[HSE] ordered Hf0.5Zr0.5O2 in #7, Ti_Hf–Sr_Hf center, ordered alloy phase (remark: the host may rearrange around Sr_Hf–Ti_Hf(0)): pairing energy (> 0 is attractive) for Sr_Hf^0 + Ti_Hf^0 ⇌ (Sr_Hf–Ti_Hf)^0 = 0.72 eV
[r²SCAN+rVV10 with HSE06 band edges] HgCd2Te2Se in #36, V_Cd (remark: further charges may be stable): charge-state transition level (2+/0) referenced to the VBM = 0.10 eV, charge-state transition level (2+/0) under the CBM = 0.91 eV, charge-state transition level (0/2-) referenced to the VBM = 0.46 eV, charge-state transition level (0/2-) under the CBM = 0.55 eV
[r²SCAN+U] LuNi0.75Cr0.25O3 in P21/c, random alloy: enthalpy of mixing = -0.1 meV/atom, regular-solution interaction parameter = -0.002 eV per shared site, net spin magnetic moment per atom = 0.30 μB/atom, theoretical density = 8.89 g/cm3, excess volume over the linear Vegard interpolation between end members = 0.8 %
[r²SCAN] Ti4AlBi2(100) surface in #140, outermost layer a half layer of Bi, subsurface Ti, a half layer of Bi and Ti: vertical relaxation of surface bismuth (negative towards the centre of the slab) = -0.11 angstrom
[r²SCAN] spinel trinickel tetrasulfide: enthalpy of formation = -0.5 eV per atom [expt.: formation enthalpy -301.2 kJ/mol (298 K)]
[r²SCAN+rVV10 with HSE06 band edges] Cu2MgSnTe4 in #82, N_Te, at the defect's most favorable μ limit: midgap formation energy = 2.66 eV
[DD-RSH-CAM] Mg2HgTe3 in #9, H_i: charge-state transition level (+/-) referenced to the VBM = 1.51 eV, charge-state transition level (+/-) under the CBM = 1.05 eV
[r²SCAN] ScZn2(10-11) surface in #194, outermost layer a half layer of ScZn, subsurface Sc: vacuum work function = 3.4 eV
[r²SCAN] Zr2Pd2GaBi(101) surface in #122, outermost layer a half layer of Pd, subsurface ZrBi, Pd and ZrGa: vertical relaxation of surface palladium (negative towards the centre of the slab) = -0.25 angstrom
[r²SCAN] Fe3Ge2(01-12) surface in #166, outermost layer Fe, subsurface Ge: sphere-integrated magnetic moment of the topmost iron atoms = 2.79 μ_B
[r²SCAN+U] manganese metasilicate clinopyroxene(010) surface, outermost layer MnO2, subsurface Mn: directionally averaged tensile surface stress = 1.5 N/m
[r²SCAN with HSE06 band edges] dicalcium germanide in #62, As_Ge, at the defect's most favorable μ limit: formation energy at the VBM for charge state +1 = -0.31 eV, formation energy at the VBM for charge state 0 = 0.42 eV